Relaxed structures from a DFT study of interstitial H near the interface of amorphous HfO2 on monolayer MoS2

They can include metastable forms and reference structures, such as a clean host or a free molecule. Learned potentials proposed many of the starting structures, and made any amorphous part.

A periodic cell (H9Hf46Mo16O96S32, charge -1), relaxed in r2SCAN+rVV10:
199
Lattice="12.6898 0 0 0 10.9897 0 0 0 19.6023" pbc="T T T"
S 1.288 1.41 1.523
S 4.442 1.415 1.526
S 7.617 1.414 1.498
S 10.811 1.428 1.516
S 2.861 4.149 1.542
S 9.226 4.138 1.498
S 12.397 4.14 1.504
S 6.03 4.151 1.509
S 1.296 6.897 1.497
S 4.435 6.918 1.53
S 7.62 6.902 1.484
S 10.809 6.887 1.469
S 2.883 9.669 1.508
S 6.033 9.669 1.53
S 9.22 9.683 1.5
S 12.408 9.666 1.473
Mo 9.212 5.985 3.035
Mo 12.395 5.984 3.049
Mo 1.292 8.733 3.045
Mo 7.625 8.735 3.045
Mo 10.821 8.73 3.016
Mo 2.865 0.496 3.09
Mo 6.038 0.502 3.079
Mo 9.209 0.508 3.06
Mo 12.39 0.485 3.069
Mo 1.28 3.235 3.097
Mo 4.456 3.241 3.088
Mo 7.629 3.247 3.058
Mo 10.806 3.252 3.076
Mo 2.87 5.988 3.081
Mo 6.041 5.992 3.056
Mo 4.457 8.744 3.081
S 1.262 1.391 4.638
S 4.455 1.41 4.648
S 7.625 1.422 4.626
S 10.784 1.407 4.63
S 6.054 4.17 4.621
S 9.21 4.174 4.619
S 12.385 4.18 4.633
S 1.282 6.907 4.62
S 4.468 6.905 4.629
S 7.636 6.909 4.598
S 10.791 6.905 4.575
S 2.861 9.642 4.633
S 9.23 9.627 4.561
S 12.395 9.622 4.584
S 6.057 9.65 4.635
S 2.879 4.161 4.653
H 9.035 10.11 6.694
H 11.232 7.445 6.976
O 2.492 2.052 7.212
H 9.016 3.405 7.152
O 12.055 2.583 7.329
O 11.888 10.679 7.253
H 6.3 5.426 7.441
O 12.118 7.527 7.352
O 9.148 10.792 7.366
Hf 10.713 1.207 7.562
O 1.593 4.78 7.603
O 6.72 6.297 7.556
O 3.64 6.628 7.641
O 5.332 3.88 7.799
O 4.306 9.81 7.814
O 8.947 2.804 7.914
O 1.898 9.801 7.949
Hf 3.099 0.535 8.316
O 5.175 1.097 8.26
Hf 1.034 2.868 8.33
Hf 3.595 4.73 8.278
O 11 5.004 8.322
Hf 12.647 9.301 8.388
O 7.575 8.978 8.495
Hf 0.091 5.83 8.559
Hf 3.242 8.242 8.623
Hf 6.599 2.589 8.669
Hf 5.982 10.213 8.85
O 1.28 7.533 9.036
O 7.505 0.672 9.259
O 1.039 1.127 9.287
Hf 7.217 7.042 9.266
O 9.122 6.445 9.435
O 10.712 8.852 9.412
Hf 9.107 10.062 9.429
O 10.474 0.721 9.458
O 2.966 3.197 9.576
O 7.492 4.398 9.563
Hf 9.62 4.409 9.612
O 5.303 8.097 9.561
O 0.548 4.266 9.866
O 3.733 5.532 10.164
O 3.168 0.188 10.316
O 0.429 9.731 10.336
O 12.201 6.555 10.445
O 5.955 2.537 10.531
O 11.112 3.19 10.584
O 3.052 8.296 10.738
O 5.784 10.578 10.778
O 8.464 8.549 10.879
O 8.556 2.641 11.031
Hf 10.229 7.358 10.972
O 6.511 6.225 11.091
Hf 1.16 0.537 11.185
Hf 0.856 7.972 11.163
Hf 4.628 6.987 11.275
O 8.89 10.938 11.337
Hf 7.108 1.059 11.446
Hf 10.322 1.567 11.354
O 10.261 5.341 11.376
Hf 2.994 3.967 11.461
Hf 6.877 4.156 11.57
Hf 12.212 4.677 11.642
Hf 4.037 10.2 11.861
O 1.543 5.365 11.954
O 1.801 2.3 12.082
O 11.65 8.282 12.144
O 12.062 0.758 12.213
O 4.927 4.233 12.291
O 5.226 8.607 12.481
O 2.065 10.239 12.468
Hf 8.317 9.305 12.804
O 4.547 0.638 13.047
O 8.227 4.658 13.046
O 9.307 7.392 13.017
O 1.5 7.879 13.008
O 6.874 2.421 13.06
O 3.757 6.559 13.095
O 7.138 10.859 13.189
O 9.842 1.702 13.335
O 12.289 3.528 13.347
O 12.192 6.1 13.542
O 10 9.851 13.555
O 2.849 3.982 13.677
Hf 1.834 6.065 13.954
Hf 1.334 2.594 14.14
Hf 11.104 7.903 14.12
Hf 11.227 0.388 14.205
O 6.032 5.952 14.161
Hf 8.556 2.998 14.332
Hf 5.016 7.733 14.32
Hf 8.065 6.273 14.396
O 7.187 8.306 14.399
Hf 1.615 9.457 14.363
Hf 5.913 0.866 14.465
Hf 4.695 4.43 14.456
O 1.665 0.55 14.649
O 12.274 9.576 14.606
O 3.576 9.138 14.806
Hf 11.587 4.739 15.104
O 9.986 6.084 15.12
O 4.816 2.475 15.164
O 0.983 4.574 15.235
O 1.497 7.538 15.339
O 12.46 1.828 15.418
O 3.488 5.818 15.434
O 7.769 4.503 15.504
O 7.534 1.752 15.555
O 10.172 3.261 15.551
O 5.692 10.283 15.672
O 10.201 0.537 15.842
O 9.896 8.664 15.863
O 2.289 2.598 16.098
O 11.993 6.756 16.117
O 5.222 7.761 16.348
O 7.864 6.892 16.477
O 5.311 4.501 16.601
Hf 7.081 8.838 16.572
O 1.63 9.7 16.62
Hf 1.225 0.759 16.72
Hf 3.896 9.545 16.829
Hf 4.234 2.457 17.114
O 11.929 4.256 17.052
Hf 10.198 7.076 17.079
O 8.057 10.461 17.082
Hf 1.258 4.027 17.235
Hf 0.839 7.769 17.176
O 3.313 0.54 17.3
Hf 11.177 2.201 17.253
Hf 7.241 5.028 17.346
Hf 3.845 6.033 17.407
Hf 10.254 10.193 17.356
O 12.065 0.175 17.495
Hf 7.725 1.474 17.529
O 1.629 5.971 17.769
O 3.082 7.949 17.792
O 5.772 1.503 17.937
O 11.637 8.404 17.932
O 0.552 2.299 18.022
O 3.272 4.042 18.034
O 7.79 3.359 18.135
O 9.268 5.533 18.14
O 5.647 9.403 18.131
O 9.66 1.057 18.246
O 8.977 8.465 18.245
H 9.731 4.712 18.433
O 5.707 6.097 18.503
H 5.847 10.271 18.513
H 10.625 3.253 18.803
H 5.879 6.908 18.996
H 8.881 8.293 19.187

A periodic cell (H9Hf46Mo16O96S32, charge -1), relaxed in r2SCAN+rVV10:
199
Lattice="12.6898 0 0 0 10.9897 0 0 0 19.6023" pbc="T T T"
H 0.808 4.757 0.361
S 12.509 4.239 1.251
S 1.248 1.425 1.507
S 4.427 1.454 1.518
S 7.602 1.452 1.532
S 2.872 4.186 1.516
S 6.026 4.181 1.518
S 7.6 6.929 1.494
S 10.754 6.914 1.458
S 1.282 6.953 1.461
S 4.424 6.961 1.514
S 2.861 9.71 1.493
S 6.01 9.711 1.529
S 9.193 9.725 1.507
S 12.373 9.71 1.47
S 10.775 1.507 1.59
S 9.237 4.148 1.564
Mo 1.244 3.293 3.021
Mo 2.85 6.028 3.048
Mo 12.383 5.983 2.971
Mo 1.266 8.772 3.028
Mo 7.593 8.766 3.046
Mo 10.798 8.754 3.008
Mo 2.839 0.537 3.071
Mo 6.007 0.537 3.087
Mo 9.176 0.527 3.098
Mo 12.354 0.517 3.079
Mo 4.437 3.278 3.083
Mo 7.594 3.281 3.095
Mo 6.012 6.029 3.058
Mo 9.174 6.005 3.058
Mo 4.428 8.783 3.069
Mo 10.737 3.275 3.236
S 1.238 1.45 4.605
S 4.416 1.447 4.642
S 2.831 4.198 4.615
S 6.005 4.213 4.633
S 12.389 4.225 4.613
S 1.243 6.924 4.573
S 4.426 6.945 4.614
S 7.598 6.948 4.605
S 10.791 6.92 4.554
S 9.204 9.625 4.566
S 12.372 9.641 4.576
S 2.828 9.684 4.616
S 6.021 9.681 4.633
S 7.582 1.445 4.655
S 10.752 1.393 4.692
S 9.136 4.228 4.694
H 9.004 10.103 6.659
H 11.352 7.423 6.846
H 8.999 3.382 7.132
O 2.499 2.021 7.22
O 12.064 2.57 7.346
O 11.926 10.662 7.279
H 6.299 5.406 7.404
O 12.172 7.499 7.351
O 9.166 10.754 7.354
Hf 10.73 1.181 7.51
O 1.603 4.747 7.613
O 6.7 6.28 7.552
O 3.652 6.603 7.626
O 5.335 3.851 7.781
O 4.315 9.774 7.81
O 8.941 2.801 7.913
O 1.913 9.759 7.967
Hf 3.107 0.498 8.305
O 5.177 1.069 8.25
Hf 1.048 2.836 8.329
Hf 3.603 4.71 8.256
O 11.025 4.97 8.34
Hf 12.665 9.27 8.397
Hf 0.108 5.804 8.549
O 7.571 8.952 8.47
Hf 6.602 2.569 8.64
Hf 3.262 8.203 8.628
Hf 5.987 10.19 8.834
O 1.308 7.487 9.061
O 7.506 0.651 9.238
O 1.054 1.095 9.291
Hf 7.21 7.02 9.251
O 10.462 0.704 9.423
O 9.12 6.41 9.415
O 10.718 8.827 9.406
Hf 9.111 10.04 9.39
O 2.993 3.181 9.574
O 7.479 4.388 9.552
Hf 9.614 4.377 9.595
O 5.305 8.068 9.568
O 0.601 4.239 9.899
O 3.711 5.538 10.145
O 3.18 0.161 10.311
O 12.197 6.526 10.432
O 0.454 9.683 10.354
O 5.961 2.517 10.509
O 11.132 3.172 10.569
O 3.068 8.276 10.76
O 8.451 8.517 10.842
O 5.801 10.551 10.77
Hf 10.223 7.332 10.93
O 8.568 2.631 10.997
O 6.511 6.207 11.089
Hf 1.178 0.502 11.181
Hf 0.886 7.911 11.168
Hf 10.322 1.545 11.301
Hf 4.63 6.952 11.29
O 8.886 10.909 11.305
Hf 7.115 1.044 11.414
Hf 2.945 3.985 11.426
O 10.265 5.318 11.372
Hf 6.856 4.142 11.544
Hf 12.209 4.656 11.621
Hf 4.048 10.168 11.847
O 1.519 5.428 11.953
O 1.801 2.286 12.081
O 11.653 8.243 12.121
O 12.059 0.743 12.186
O 4.893 4.237 12.263
O 5.253 8.585 12.479
O 2.088 10.232 12.484
Hf 8.276 9.281 12.753
O 4.557 0.604 13.043
O 6.875 2.418 13.029
O 8.215 4.663 13.02
O 9.298 7.377 12.982
O 1.527 7.876 13.026
O 3.772 6.538 13.126
O 7.153 10.864 13.174
O 9.826 1.68 13.287
O 12.327 3.568 13.356
O 9.973 9.818 13.512
O 12.216 6.143 13.646
O 2.8 4.016 13.668
Hf 1.807 6.064 13.98
Hf 11.2 0.345 14.128
Hf 1.343 2.585 14.128
Hf 11.078 7.928 14.056
O 6.046 5.942 14.172
Hf 8.559 3.004 14.273
Hf 5.047 7.734 14.327
Hf 5.921 0.874 14.442
Hf 4.662 4.458 14.428
Hf 8.08 6.273 14.383
O 7.21 8.303 14.386
Hf 1.625 9.443 14.375
O 12.276 9.577 14.54
O 1.73 0.531 14.654
O 3.579 9.087 14.827
O 4.81 2.493 15.115
O 10.023 6.158 15.126
Hf 11.592 4.77 15.166
O 12.467 1.751 15.335
O 0.963 4.555 15.31
O 1.384 7.527 15.369
O 7.549 1.776 15.529
O 10.211 3.26 15.452
O 7.837 4.517 15.497
O 3.467 5.829 15.455
O 5.731 10.284 15.654
O 10.208 0.523 15.799
O 9.951 8.698 15.866
O 2.289 2.586 16.091
O 12.015 6.542 16.406
O 5.269 7.781 16.353
O 7.88 6.917 16.463
O 5.316 4.499 16.572
Hf 7.11 8.876 16.585
O 1.664 9.67 16.631
Hf 1.303 0.712 16.703
Hf 3.926 9.51 16.836
Hf 11.249 2.081 17.031
Hf 4.259 2.455 17.081
O 11.863 4.08 17.148
Hf 10.197 7.103 17.106
O 8.103 10.514 17.139
Hf 0.851 7.729 17.238
O 3.367 0.523 17.276
Hf 1.259 3.978 17.28
Hf 7.231 5.056 17.321
Hf 10.284 10.177 17.349
O 12.099 0.115 17.392
Hf 3.838 5.995 17.43
Hf 7.769 1.537 17.501
O 1.667 5.925 17.807
O 3.091 7.917 17.786
O 5.82 1.557 17.895
O 11.631 8.463 17.917
O 0.571 2.206 17.993
O 3.28 3.997 18.025
O 7.853 3.419 18.122
O 5.68 9.417 18.125
O 9.77 1.255 18.174
O 9.191 5.644 18.209
O 8.976 8.501 18.24
O 5.7 6.066 18.494
H 5.874 10.264 18.554
H 9.553 4.896 18.7
H 5.867 6.791 19.109
H 8.856 8.349 19.184

A periodic cell (H9Hf46Mo16O96S32, charge +1), relaxed in r2SCAN+rVV10:
199
Lattice="12.6898 0 0 0 10.9897 0 0 0 19.6023" pbc="T T T"
S 1.411 1.427 1.542
S 4.552 1.433 1.547
S 7.719 1.427 1.501
S 10.931 1.434 1.53
S 6.135 4.168 1.526
S 9.34 4.153 1.513
S 12.524 4.158 1.524
S 1.418 6.912 1.519
S 7.723 6.914 1.495
S 10.928 6.898 1.473
S 3.002 9.683 1.53
S 6.14 9.684 1.545
S 9.338 9.694 1.488
S 12.535 9.677 1.484
S 2.982 4.168 1.57
S 4.545 6.936 1.56
Mo 9.325 6.004 3.037
Mo 7.742 8.75 3.047
Mo 10.935 8.743 3.014
Mo 2.98 0.51 3.11
Mo 6.151 0.517 3.092
Mo 9.319 0.518 3.054
Mo 12.506 0.497 3.079
Mo 1.397 3.25 3.115
Mo 4.572 3.256 3.112
Mo 7.74 3.259 3.061
Mo 10.924 3.264 3.086
Mo 2.984 6.004 3.111
Mo 6.154 6.007 3.076
Mo 12.509 6.001 3.062
Mo 1.411 8.746 3.064
Mo 4.572 8.759 3.105
S 7.743 1.436 4.629
S 10.889 1.414 4.63
S 6.176 4.183 4.639
S 9.323 4.189 4.62
S 12.495 4.193 4.647
S 1.39 6.924 4.643
S 7.755 6.928 4.609
S 10.9 6.923 4.577
S 9.348 9.641 4.558
S 12.505 9.634 4.593
S 6.18 9.666 4.649
S 1.37 1.403 4.651
S 4.571 1.422 4.669
S 2.993 4.174 4.681
S 4.586 6.922 4.657
S 2.975 9.657 4.656
H 9.013 10.105 6.686
H 11.235 7.43 6.976
O 2.471 2.03 7.218
H 9.004 3.394 7.156
O 12.04 2.569 7.331
O 11.866 10.653 7.265
H 6.278 5.412 7.411
O 12.112 7.506 7.373
O 9.122 10.787 7.358
O 6.689 6.285 7.54
Hf 10.7 1.191 7.553
O 1.563 4.756 7.602
O 3.614 6.615 7.604
O 5.307 3.864 7.775
O 4.281 9.786 7.816
O 8.931 2.798 7.922
O 1.877 9.771 7.964
Hf 3.571 4.722 8.24
Hf 3.075 0.509 8.313
O 5.147 1.077 8.256
Hf 1.017 2.845 8.329
O 10.998 4.971 8.352
Hf 12.631 9.283 8.403
O 7.543 8.963 8.475
Hf 6.564 2.575 8.647
Hf 0.079 5.813 8.561
Hf 3.227 8.209 8.623
Hf 5.955 10.197 8.839
O 1.271 7.5 9.06
Hf 7.178 7.032 9.247
O 7.478 0.661 9.257
O 1.008 1.101 9.286
O 9.086 6.412 9.425
O 10.679 8.834 9.415
Hf 9.076 10.05 9.407
O 10.447 0.709 9.455
O 2.962 3.186 9.56
O 7.454 4.376 9.556
Hf 9.585 4.383 9.609
O 5.269 8.07 9.564
O 0.584 4.249 9.911
O 3.659 5.555 10.13
O 3.135 0.18 10.321
O 12.163 6.535 10.444
O 0.411 9.693 10.363
O 5.928 2.52 10.518
O 11.106 3.173 10.588
O 3.029 8.289 10.76
O 5.761 10.557 10.776
Hf 10.185 7.339 10.934
O 8.413 8.526 10.851
O 8.538 2.634 11.037
O 6.471 6.206 11.081
Hf 1.139 0.511 11.177
Hf 0.856 7.921 11.17
Hf 10.284 1.555 11.333
Hf 4.592 6.958 11.281
O 8.858 10.914 11.326
Hf 7.078 1.045 11.424
Hf 2.888 4.001 11.402
O 10.233 5.324 11.382
Hf 6.814 4.147 11.541
Hf 12.174 4.667 11.627
Hf 4.009 10.176 11.848
O 1.476 5.451 11.959
O 1.735 2.311 12.077
O 11.614 8.251 12.142
O 12.029 0.741 12.222
O 4.839 4.244 12.253
O 5.206 8.586 12.48
O 2.046 10.245 12.491
Hf 8.238 9.284 12.761
O 8.173 4.661 13.022
O 9.258 7.383 12.989
O 1.485 7.894 13.037
O 4.515 0.597 13.064
O 6.83 2.419 13.052
O 3.728 6.542 13.125
O 7.115 10.866 13.187
O 9.792 1.66 13.336
O 12.265 3.571 13.385
O 12.171 6.145 13.631
O 9.935 9.815 13.551
O 2.743 4.028 13.663
Hf 1.776 6.082 13.979
Hf 11.174 0.32 14.13
Hf 1.293 2.612 14.114
Hf 11.044 7.921 14.058
O 5.995 5.94 14.172
Hf 8.504 3.002 14.276
Hf 4.999 7.737 14.322
Hf 4.612 4.459 14.401
Hf 8.024 6.266 14.368
O 7.155 8.299 14.379
Hf 1.597 9.46 14.375
Hf 5.881 0.88 14.451
O 1.715 0.568 14.646
O 12.239 9.557 14.595
O 3.549 9.116 14.843
O 4.784 2.514 15.115
Hf 11.543 4.797 15.147
O 9.959 6.155 15.124
O 0.911 4.586 15.32
O 12.446 1.716 15.4
O 1.387 7.548 15.382
O 10.18 3.25 15.472
O 7.788 4.503 15.504
O 3.43 5.834 15.456
O 7.533 1.762 15.56
O 5.721 10.302 15.689
O 10.306 0.454 15.894
O 9.726 8.729 15.917
O 2.266 2.637 16.094
O 11.936 6.654 16.32
O 7.813 6.891 16.448
O 5.238 7.795 16.351
O 5.262 4.497 16.597
Hf 7.091 8.87 16.571
O 1.6 9.726 16.643
Hf 1.363 0.776 16.673
Hf 3.919 9.53 16.844
Hf 11.187 2.156 17.021
Hf 4.243 2.542 17.084
Hf 10.095 7.106 17.088
O 3.361 0.563 17.246
O 11.803 4.146 17.152
Hf 0.779 7.771 17.214
Hf 1.207 4.028 17.283
Hf 7.168 5.068 17.319
O 8.032 10.543 17.251
Hf 3.782 6.036 17.426
Hf 10.098 10.154 17.409
Hf 7.702 1.584 17.542
O 12.07 0.118 17.675
O 1.564 5.976 17.815
O 3.041 7.949 17.778
O 5.761 1.63 17.941
O 11.487 8.502 17.914
O 0.521 2.231 17.974
O 3.209 4.06 18.04
O 5.654 9.374 18.145
O 9.728 1.312 18.18
O 7.818 3.457 18.163
O 9.134 5.668 18.23
O 8.81 8.451 18.251
O 5.646 6.112 18.493
H 12.307 0.191 18.612
H 5.881 10.189 18.614
H 9.499 4.891 18.671
H 5.812 6.93 18.98
H 8.631 8.225 19.17

A periodic cell (H9Hf46Mo16O96S32, net moment 1 μB), relaxed in r2SCAN+rVV10:
199
Lattice="12.6898 0 0 0 10.9897 0 0 0 19.6023" pbc="T T T"
S 7.623 1.46 1.527
S 6.043 4.19 1.544
S 1.304 6.949 1.531
S 10.821 6.927 1.51
S 7.634 6.951 1.515
S 2.887 9.723 1.534
S 9.227 9.727 1.523
S 12.418 9.709 1.501
S 1.289 1.47 1.57
S 4.451 1.469 1.56
S 10.819 1.473 1.569
S 2.875 4.197 1.575
S 9.242 4.18 1.56
S 12.41 4.192 1.557
S 4.441 6.968 1.551
S 6.038 9.726 1.55
Mo 10.832 8.773 3.04
Mo 2.875 0.547 3.115
Mo 12.393 0.52 3.098
Mo 6.041 0.552 3.103
Mo 9.208 0.552 3.087
Mo 1.294 3.293 3.135
Mo 4.466 3.29 3.118
Mo 7.634 3.289 3.091
Mo 10.821 3.297 3.128
Mo 2.881 6.038 3.106
Mo 6.049 6.04 3.077
Mo 9.218 6.034 3.071
Mo 12.408 6.036 3.086
Mo 1.302 8.783 3.073
Mo 4.463 8.797 3.096
Mo 7.625 8.781 3.063
S 6.064 4.223 4.645
S 1.301 6.96 4.645
S 4.481 6.962 4.641
S 7.637 6.961 4.62
S 10.8 6.958 4.606
S 6.06 9.699 4.65
S 9.233 9.666 4.576
S 12.404 9.663 4.609
S 1.268 1.436 4.654
S 10.787 1.438 4.666
S 4.464 1.458 4.673
S 7.627 1.464 4.654
S 2.899 4.217 4.684
S 9.214 4.221 4.654
S 12.401 4.233 4.673
S 2.875 9.694 4.653
H 8.982 10.138 6.688
H 11.365 7.425 6.882
H 8.984 3.383 7.128
O 2.456 1.978 7.211
O 11.913 10.682 7.329
O 12.058 2.586 7.37
H 6.303 5.409 7.419
O 12.188 7.507 7.386
O 9.145 10.791 7.381
Hf 10.716 1.204 7.545
O 1.58 4.747 7.613
O 6.665 6.298 7.576
O 3.621 6.637 7.561
O 5.33 3.86 7.77
O 8.947 2.829 7.929
O 4.297 9.747 7.853
O 1.904 9.724 7.996
Hf 3.603 4.748 8.198
Hf 3.072 0.46 8.309
O 5.135 1.07 8.272
Hf 1.058 2.831 8.325
O 11.058 4.99 8.367
Hf 12.656 9.282 8.436
O 7.538 8.99 8.49
Hf 0.128 5.833 8.559
Hf 6.558 2.57 8.68
Hf 3.276 8.157 8.691
Hf 5.956 10.215 8.864
O 1.321 7.475 9.124
O 7.467 0.678 9.276
O 1.043 1.102 9.31
Hf 7.175 7.069 9.26
O 9.095 6.441 9.395
O 10.684 8.87 9.418
Hf 9.073 10.085 9.424
O 10.42 0.748 9.46
O 3.01 3.207 9.518
O 7.454 4.379 9.562
Hf 9.586 4.419 9.567
O 5.264 8.037 9.622
O 0.709 4.255 9.996
O 3.613 5.63 10.062
O 3.14 0.11 10.315
O 12.156 6.55 10.426
O 0.463 9.67 10.384
O 5.905 2.542 10.549
O 11.103 3.212 10.54
O 5.757 10.573 10.8
Hf 10.188 7.372 10.92
O 3.061 8.236 10.887
O 8.422 8.559 10.861
O 8.504 2.649 11.053
O 6.549 6.224 11.1
Hf 1.145 0.493 11.194
Hf 0.886 7.882 11.224
Hf 10.254 1.613 11.315
Hf 2.767 4.059 11.319
O 10.214 5.342 11.354
Hf 4.628 6.817 11.386
O 8.835 10.954 11.357
Hf 7.038 1.057 11.496
Hf 6.823 4.164 11.542
Hf 12.151 4.711 11.593
Hf 4.008 10.071 11.81
O 1.469 5.611 11.964
O 1.764 2.308 12.052
O 4.795 4.487 12.145
O 11.64 8.298 12.094
O 12.001 0.768 12.178
O 5.328 8.551 12.44
O 2.064 10.26 12.53
Hf 8.217 9.324 12.779
O 8.221 4.615 13.039
O 9.321 7.383 12.962
O 4.463 0.498 13.076
O 6.754 2.46 13.066
O 1.438 7.941 13.142
O 9.781 1.744 13.339
O 12.258 3.553 13.283
O 3.758 6.607 13.279
O 7.076 10.892 13.256
O 2.707 4.096 13.588
O 12.132 6.14 13.583
O 9.924 9.834 13.563
Hf 1.762 6.144 14.019
Hf 11.067 8.014 14.012
Hf 11.183 0.389 14.095
Hf 1.302 2.631 14.09
O 6.069 5.994 14.144
Hf 8.377 2.911 14.305
Hf 5.175 7.859 14.335
Hf 4.57 4.596 14.387
Hf 8.125 6.223 14.36
O 7.36 8.217 14.409
Hf 1.604 9.551 14.419
O 12.268 9.678 14.504
Hf 5.624 0.807 14.591
O 1.641 0.619 14.663
O 3.492 8.914 14.846
O 4.772 2.687 15.01
Hf 11.502 4.723 14.973
O 10.13 6.238 15.143
O 0.834 4.567 15.238
O 12.345 1.792 15.312
O 5.81 9.836 15.418
O 7.838 4.487 15.487
O 1.001 7.535 15.505
O 7.384 1.674 15.602
O 10.151 3.285 15.572
O 3.271 5.753 15.554
O 10.164 0.462 15.81
O 10.14 8.603 15.935
O 2.163 2.674 16.07
O 4.156 0.541 16.192
O 5.276 7.615 16.391
O 7.958 6.814 16.484
O 5.306 4.565 16.581
Hf 7.175 8.73 16.587
Hf 1.177 0.88 16.713
Hf 4.081 9.55 16.723
O 1.815 9.875 16.657
O 11.774 5.341 16.932
Hf 10.978 2.015 16.984
Hf 4.192 2.498 17.034
O 8.113 10.398 17.12
Hf 1.224 4.235 17.213
Hf 10.33 6.874 17.169
Hf 7.245 4.99 17.329
Hf 10.254 10.096 17.343
O 12.077 0.151 17.442
Hf 1.106 7.949 17.388
Hf 3.911 6.06 17.453
Hf 7.63 1.436 17.579
O 0.057 2.707 17.772
O 3.185 8.034 17.832
O 1.691 6.092 17.873
O 11.834 8.136 17.855
O 5.736 1.729 18.037
O 8.023 3.319 17.974
O 3.173 4.099 17.959
O 5.756 9.376 18.065
O 9.678 1.099 18.212
O 2.668 1.241 18.172
O 9.131 5.638 18.343
O 9.166 8.393 18.261
O 5.767 5.987 18.559
H 5.958 10.027 18.749
H 9.47 4.908 18.877
H 2.403 1.488 19.07
H 8.995 8.254 19.2
H 5.961 6.596 19.282
